DFT results

r2SCAN predicts that PbHgCdF6 [P-31c] has a ΔH_f of -2.16 eV atom⁻¹. r2SCAN gives rhombohedral Bi3CmRu4O14 [R-3m, #166] a ρ × λ (worst axis) of 48.8 ×10⁻¹⁶ Ω m² and a spin polarisation of the current of 12 %. r2SCAN+rVV10 gives triclinic ReCO4N3H6 [P-1, #2] a bandgap pressure coefficient α_P of -133 meV/GPa, a theoretical volume deformation potential of the band gap a_V of 2.52 eV, a theoretical slope of the minimum direct gap vs. ln(V/V_0) of 2.48 eV and a bulk modulus under hydrostatic loading of 19.0 GPa. r2SCAN gives monoclinic KSrPtO3 [C2/m, #12] a Sr-4d N(E_F) per eV per Sr atom of 0.056, a Pt-5d N(E_F) per eV per Pt atom of 1.08 and an O-2p N(E_F) per eV per O atom of 0.49. r2SCAN + spin-orbit coupling predicts that 14H-SiC [P3m1] has a spin splitting of the valence band of 0.00 meV and a CB spin splitting of 0.00 meV. r2SCAN predicts that monoclinic K2Tc3S6 [C2/c, #15] has a theoretical smallest direct gap of 1.27 eV. r2SCAN gives orthorhombic Sc2NiPt [Amm2, #38] a mean atomic volume of 17.6 Å^3/atom. r2SCAN+rVV10 gives monoclinic Rb3Y2PuTe6 [C2/m, #12] a Rb 4p electron count per atom (filled states) of 6.0, a Rb 4p-band center vs. VBM (occupied states) of -11.34 eV, an Y 4d electron count per atom (filled states) of 1.8, a Pu 6d electron count per atom (filled states) of 2.1, a Pu 5f electron count per atom (filled states) of 5.3 and a Pu 5f-band center vs. VBM (occupied states) of -0.63 eV. r2SCAN gives orthorhombic V3W3Mo2 [Immm, #71] an unscreened free-carrier plasma energy ħω_p of 6.74 eV, a minimum Drude plasma frequency over polarization directions of 5.80 eV, a position of the lowest plasmon resonance of 12.19 eV, a plasmonic quality factor −ε_1/ε_2 at 633 nm of 0.08, a solar-weighted absorptance of an optically thick sample of 35 % and a visible light transmission (VLT) through a 10 nm film of 17 %. GW (G0W0@r2SCAN) gives TiO2-II [Pbcn] a theoretical smallest direct gap of 4.30 eV, a quasi-particle pole strength at the valence band top of 0.73 and a CBM quasiparticle weight Z of 0.73. Experiment gives TiO2 (anatase, I41/amd) a smallest direct gap of 3.5 eV. r2SCAN+U+rVV10 gives triclinic CsLiFe2Cl6 [P1, #1] a valence-band separation E_v1 − E_v2 within the VBM spin channel of 0.03 eV. r2SCAN gives wurtzite-stannite Cu2MnSiSe4 an effective electron mass in the c direction of 0.55 m_e, an electron effective mass along [100] of 0.56 m_e and a conduction-band effective mass along b of 1.5 m_e.